Computed values

formula & space group & lab value & theory & remark & energy of formation [eV/atom] \\
\hline
rhombohedral Y₂Pt₆P & R3̄m & - & MACE-MPA-0 (machine-learned potential) & - & -1.02 \\
triclinic Fe₄Co₆NiPd₅ & P1̄ & - & hybrid DFT (HSE06) & doubtful: it includes the strain energy of another functional's geometry & -0.15 \\
tetragonal ZrHf₂Ta₂Co & I4̄m2 & - & hybrid DFT (HSE06) & doubtful: it includes the strain energy of another functional's geometry & 0.00 \\
trigonal NbMo₂ & P3̄m1 & - & DFT-PBEsol & - & -0.10 \\
monoclinic Sr₂IrGa₂ & C2/m & - & PET-OMat-S (machine-learned potential) & - & -0.48 \\
Pb2Cd2Sn4Te7S & Cm & - & hybrid DFT (HSE06) & doubtful: it includes the strain energy of another functional's geometry & -0.33 \\
NbTi2SiC4 & P3m1 & - & DFT (r2SCAN) & - & -0.22 \\
rhombohedral ScIn₂Se₄ & R3̄m & - & PET-OMat-S (machine-learned potential) & doubtful: it includes the strain energy of another functional's geometry & -0.86 \\
monoclinic ordered Cd₀.₅Zn₀.₅GeO₃ & C2/c & - & DFT (r2SCAN) & - & -1.71 \\
LaYSc2Cu4O8 & C2/m & - & DFT-PBEsol & doubtful: it relaxed to a cell whose proportions differ from the given one's by over 8% & -2.31 \\
Hg4Si3GeS4 & Cm & - & DFT-PBEsol & - & -0.11 \\
monoclinic Mg₈Ru₃RhIr₂Au₂ & Pm & - & DFT-PBEsol & - & -0.15 \\
tetragonal Mn₂B & I4/mcm & formation enthalpy = -91.6 kJ/mol, or -0.316 eV/atom (tetragonal, 298 K) & PET-OMat-S (machine-learned potential) & - & -0.43 \\
SrPtWO6 & P312 & - & DFT (r2SCAN) & - & -2.02 \\
monoclinic Fe₁₀CoPd & C2/m & - & TM & doubtful: it includes the strain energy of another functional's geometry & 0.02 \\
rhombohedral Bi₂Se₂Te & R3m & Bi2Se2Te (R-3m): formation enthalpy = -128 kJ/mol & PET-OMat-S+D3(BJ) (machine-learned potential) & - & -0.35 \\
rhombohedral Ta₈CoNi₃Al₁₂ & R3̄m & - & BEEF-vdW & - & -0.46 \\
tetragonal GaAs & P4₂/mnm & GaAs (F-43m): formation enthalpy = -17 kcal/mol (298 K) & hybrid DFT (HSE06) & - & -0.38 \\
Cu2HfP2 & P-3m1 & - & DFT (LDA) & doubtful: it includes the strain energy of another functional's geometry & -0.67 \\
VGa3 & I4/mmm & - & DFT (LDA) & doubtful: it includes the strain energy of another functional's geometry & -0.21 \\
orthorhombic SrMg₅Pd₂ & Immm & - & WC & doubtful: it includes the strain energy of another functional's geometry & -0.43 \\
rhombohedral V₇Co₆ & R3̄m & - & DFT-PBEsol & - & -0.22 \\
trigonal Ga₄NP₂Sb & P3m1 & - & MACE-MPA-0 (machine-learned potential) & - & -0.13 \\
orthorhombic Ti₃Sn & - & - & MS1 & doubtful: it includes the strain energy of another functional's geometry & -0.36 \\
tetragonal Ru₂PO₅ & I4₁/amd & - & N12 & doubtful: it includes the strain energy of another functional's geometry & -1.27 \\
monoclinic In₃Ga₃PAs₅ & Cm & - & PET-OMAD-S (machine-learned potential) & - & -0.24 \\
trigonal TeP₂O₆F₂ & P3̄ & - & r2SCAN+rVV10 & doubtful: it includes the strain energy of another functional's geometry & -2.14 \\
rhombohedral BaPdInGa & R3m & - & DFT-PBEsol & - & -0.55 \\
rhombohedral Y₈SnSb₃Te₄ & R3̄m & - & hybrid DFT (HSE06) & - & -1.47 \\
tetragonal MnC₄N₆ & P4₂/mnm & - & hybrid DFT (HSE06) & not the ground state & 0.17 \\
Cu2GeSSe2 & Cmc21 & - & DFT (r2SCAN) & - & -0.32 \\
orthorhombic Hf₂ZrIn₃ & Cmmm & - & optB88-vdW & doubtful: it includes the strain energy of another functional's geometry & -0.24 \\